DFT results

When β-GaS [P6<sub>3</sub>/mmc, hexagonal] (temperature: 300, carriers: holes, doping: 19) is calculated with AMSET in r2SCAN, the AMSET-calculated hole mobility μ<sub>h</sub> at 300 K is 67 cm²/Vs, the AMSET-predicted Seebeck coefficient α at n<sub>h</sub> = 10¹⁹ cm⁻³ and T = 300 K is 302 μV K⁻¹ and the (S²σ)_max for hole doping (AMSET, T = 300 K) is 9.6 μW/(cm K²). In the lab, it shows a hole mobility of 80 cm²/(V s).